Calculated properties

Crystal; Symmetry; Case; Theory; Remark; Specific surface energy [J/m2]
Ag4 Hg3 Se9 Sn2; P1; (1-10) surface; r2SCAN+rVV10; may be polar; 0.40